an isolated neutral Rh–Au atom pair (spin treatment: unrestricted, state: lowest found) was studied in scalar-relativistic r2SCAN, where its expectation value of S² (1.5 Å apart) equals 2.04, its expectation value of S² (1.6 Å apart) equals 2.02, its expectation value of S² (1.8 Å apart) equals 2.02, its expectation value of S² (2 Å apart) equals 2.01, its expectation value of S² (2.2 Å apart) equals 2.01 and its expectation value of S² (2.4 Å apart) equals 2.01.
Within scalar-relativistic r2SCAN, an isolated neutral Rb–Tc atom pair (spin treatment: unrestricted, state: lowest found) is found to have an expectation value of S² (2.4 Å apart) of 6.11, an expectation value of S² (2.6 Å apart) of 6.14 and an expectation value of S² (2.8 Å apart) of 6.16.
Within scalar-relativistic r2SCAN, an isolated neutral Ba–Hf atom pair (spin treatment: unrestricted, state: lowest found) is found to have an expectation value of S² (0.9 Å apart) of 2.01, an expectation value of S² (1 Å apart) of 2.01, an expectation value of S² (1.1 Å apart) of 2.02, an expectation value of S² (1.2 Å apart) of 2.02, an expectation value of S² (1.3 Å apart) of 6.02 and an expectation value of S² (1.4 Å apart) of 6.01.
an isolated pair of neutral Sc and Sb atoms (lowest electronic state found, spin-unrestricted) was studied in scalar-relativistic r2SCAN, where its expectation value of S² (1.2 Å apart) equals 2.02, its expectation value of S² (1.3 Å apart) equals 2.01, its expectation value of S² (1.4 Å apart) equals 2.01, its expectation value of S² (1.5 Å apart) equals 2.01, its expectation value of S² (1.6 Å apart) equals 0.56 and its expectation value of S² (1.8 Å apart) equals 0.48.
an isolated pair of neutral C and Ge atoms (lowest electronic state found, spin-unrestricted) was studied in scalar-relativistic r2SCAN, where its expectation value of S² (0.4 Å apart) equals 0.00, its expectation value of S² (0.45 Å apart) equals 0.00, its expectation value of S² (0.5 Å apart) equals 0.00, its expectation value of S² (0.6 Å apart) equals 0.00, its expectation value of S² (0.7 Å apart) equals 0.00 and its expectation value of S² (0.8 Å apart) equals 0.00.
an isolated neutral Ti–Zn atom pair (spin treatment: unrestricted, state: lowest found) was studied in scalar-relativistic r2SCAN, where its expectation value of S² (1.8 Å apart) equals 6.01, its expectation value of S² (2 Å apart) equals 6.00, its expectation value of S² (2.2 Å apart) equals 6.00 and its expectation value of S² (2.4 Å apart) equals 6.01.
an isolated pair of neutral S and Ir atoms (lowest electronic state found, spin-unrestricted) was studied in scalar-relativistic r2SCAN, where its expectation value of S² (1.3 Å apart) equals 0.76, its expectation value of S² (1.4 Å apart) equals 0.76, its expectation value of S² (1.5 Å apart) equals 0.76, its expectation value of S² (1.6 Å apart) equals 0.77, its expectation value of S² (1.8 Å apart) equals 3.78 and its expectation value of S² (2 Å apart) equals 3.78.
Within scalar-relativistic r2SCAN, an isolated neutral B–Pt atom pair (spin treatment: unrestricted, state: lowest found) is found to have an expectation value of S² (1.1 Å apart) of 0.76, an expectation value of S² (1.2 Å apart) of 0.76, an expectation value of S² (1.3 Å apart) of 0.76, an expectation value of S² (1.4 Å apart) of 0.77 and an expectation value of S² (1.5 Å apart) of 0.77.